First-principles data

| Formula | Space group | Case | Method | Remark | Result |
|---|---|---|---|---|---|
| MgSbSe2Br | C2/m | (100) surface, 13.0 Å film | r2SCAN | - | ionisation energy 5.62 eV |
| pyrochlore Ca<sub>2</sub>Ta<sub>2</sub>O<sub>7</sub> | - | substitutional Pd on the Ca site, 1 out of 8 | HSE06 | - | substitution energy E<sub>sub</sub> 6.67 eV |
| Au<sub>2</sub>Ag<sub>4</sub>In<sub>3</sub>Sn | Amm2 | - | PBEsol | - | formation enthalpy -0.04 eV atom⁻¹ |
| Mn<sub>8</sub>N | Fm-3m | (111) surface plane, d<sub>slab</sub> = 16.5 Å | BEEF-vdW | doubtful | vacuum work function 5.19 eV |
| Nd<sub>2</sub>CN<sub>2</sub>O<sub>2</sub> | P-3m1 | (10-11) surface plane, d<sub>slab</sub> = 6.2 Å | PBEsol | - | specific surface energy 1.12 J/m2 |
| LaZnSi | P6<sub>3</sub>/mmc | neutral Si self-interstitial, 36 atoms per supercell | HSE06 | - | density of states within about 0.4 eV of the Fermi energy 0.401 states/eV per atom |
| ZrSe | I4<sub>1</sub>md | - | LDA | doubtful | optical extinction coefficient at a wavelength of 589 nm 2.458 |
| In2Te | C2/m | (001) surface, 18.5 Å film | optPBE-vdW | - | vacuum work function 4.37 eV |
| Ca<sub>3</sub>Zn<sub>2</sub>Ga | P4/mmm | - | PET-OMat-S (machine-learned potential) | - | bulk modulus K 33 GPa |
| Mg<sub>5</sub>Zr<sub>4</sub> | - | (101) slab, approximately 8 Å in thickness, {103}-oriented in the parent tetragonal frame, cadmium in place of the outermost magnesium | PBEsol | - | density of states within about 0.2 eV of the Fermi energy 0.885 states/eV per atom |
| Rh<sub>6</sub>Ni<sub>5</sub> | P-1 | - | PBEsol | - | density of states within about 0.4 eV of the Fermi energy 1.676 states/eV per atom; spin polarisation near the Fermi level -4.92 %; largest atomic spin magnetic moment 0.342 μB |
| B27-TiB | - | substitutional Al on the B site, 1 out of 16 | N12 | - | density of states within about 0.4 eV of the Fermi energy 0.577 states/eV per atom |
| In<sub>3</sub>Se<sub>4</sub> | C2/m | - | LDA | - | density of states within about 0.2 eV of the Fermi energy 0.213 states/eV per atom |
| CuAu-type LiBi | - | (110) surface plane, d<sub>slab</sub> = 16.5 Å | PET-MAD-S 1.6 (machine-learned potential) | - | specific surface energy 0.36 J/m2 |
| Y<sub>2</sub>AlCo<sub>3</sub> | R-3m | - | PBEsol | - | formation enthalpy -0.31 eV atom⁻¹ |
| RbMgAgTe<sub>2</sub> | I-4m2 | (100) surface plane, d<sub>slab</sub> = 13.4 Å | HISS+SOC | - | electron affinity χ 2.48 eV |
| ScHfIr<sub>2</sub> | P4/mmm | (110) surface plane, d<sub>slab</sub> = 8.8 Å | PET-MAD-S 1.6 (machine-learned potential) | - | specific surface energy 2.00 J/m2 |
| LaRhGa<sub>4</sub>Si<sub>2</sub> | P4/mmm | - | SCAN | - | density of states within about 0.4 eV of the Fermi energy 0.340 states/eV per atom |
| IrSn4 | P4/nbm | (100) surface, 6.3 Å film | r2SCAN | doubtful | density of states within about 0.2 eV of the Fermi energy 0.522 states/eV per atom |
| MgSc<sub>3</sub>In<sub>2</sub> | - | (10-10) slab, film thickness ~9 Å, {211}-oriented with respect to the parent cubic axes | HSEsol | - | vacuum work function 3.71 eV |
| AgCdInS<sub>3</sub> | Cm | (010) surface plane, d<sub>slab</sub> = 6.1 Å | HSE06 | - | electron affinity χ 4.03 eV |
| Sr<sub>5</sub>Mg<sub>4</sub>Zn | P4/mmm | substitutional Ga on the Zn site, 1 out of 4 | PET-OMat-S (machine-learned potential) | - | substitution energy E<sub>sub</sub> -0.41 eV |
| TiCu2Sb | P4/mmm | neutral Ti-on-Sb antisite, 32-atom cell | LDA | - | density of states within about 0.4 eV of the Fermi energy 0.668 states/eV per atom |
| NbRu<sub>5</sub> | Cmmm | (100) surface plane, d<sub>slab</sub> = 5.7 Å | vdW-DF3-opt1 | - | calculated electronic band gap 0.00 eV |